Calculated properties

When InAlO3 in P63/mmc, no. 194 (under biaxial strain of -1% in the (0001) plane) is calculated with DFT (PBEsol), the effective mass of electrons is 0.27 mₑ.